Simulation summary

DFT (PBE) predicts that the (010) monoclinic CoFe surface in P2₁/m (thickness t = 6.0 Å) has a ⟨dNN⟩ of 2.408 Å, a distance between the top and bottom atomic planes of the slab of 4.022 Å and a minimum interatomic distance of 2.384 Å.

PET-OMAD-S (machine-learned potential) gives orthorhombic Hf₃ZrGa₂ in Fmm2 a polycrystalline shear modulus in the Voigt-Reuss-Hill approximation of 56.09 GPa, a modulus of elasticity (Hill average) of 143.7 GPa, a maximum zone-centre phonon frequency ω_max of the modelled cell of 231.5 cm⁻¹, an energy relative to the composition-weighted average of Zr₂Ga and Hf₂Ga in their I4/mcm forms of -0.179 meV/atom, a νH of 0.281 and an isotropic aggregate VP of 4.092 km s⁻¹.